Computed values

Crystal, Symmetry, Functional, Remark, Formation enthalpy [eV per atom]
Ru₇RhNi₂, P3m1, PET-OMat-S (machine-learned potential), -, 0.06
Ba₄RhAg₃, R3̄m, mBEEF, -, -0.26
Ag₂HfWO₆, R3, HSE, -, -1.98
VRuNiSi3, R3m, PET-OMat-S (machine-learned potential), -, -0.33
VPtGe, P2₁/m, DFT-LDA, doubtful: it includes the strain energy of another functional's geometry, -0.44
TaSn₄S₇Se₃, P3m1, vdW-DF, doubtful: it includes the strain energy of another functional's geometry, -0.44
HfSnS₂Se₂, C2/m, r²SCAN+rVV10, -, -1.03
Sc₄WMn₅, P4/mmm, r²SCAN, doubtful, 0.02
ZrGe₂Si₃N₈, Cc, r²SCAN, -, -0.90
CoPd₃Ge₂, P3m1, GGA-PBEsol, -, -0.34
AgAu₂PdIn₂, P3m1, r²SCAN, -, -0.23
Zr₅Sn₄, P6₃/mcm, r²SCAN, -, -0.66
Mn5Co3B8, Cm, PET-OMat-S (machine-learned potential), -, -0.43
Sc₂Mn₃Fe, P6₃/mmc, HSE, doubtful, 0.06
Hg₄STe₃, R3m, GGA-PBEsol, -, -0.12
Mn6In2N, P4/mmm, GGA-PBEsol, -, 0.01
Cd₅Zn₂Se₇, R3m, HSE, -, -0.77
TiTa₂NbO₈, C222, GGA-PBEsol, -, -2.78
TiNiCu2, F-43m, DFT-LDA, doubtful: it includes the strain energy of another functional's geometry, -0.17
W2AlC, P63/mmc, N12, -, -0.09
MnS₆F₂, C2/m, MS2, doubtful: it includes the strain energy of another functional's geometry, -0.59
Hg2Mg4S3Se3, P3m1, r²SCAN, -, -1.09
CBr2Se4, Pna21, r²SCAN+D3(BJ), -, 0.05
Ir₃AgCu₂, P3m1, GGA-PBEsol, -, 0.17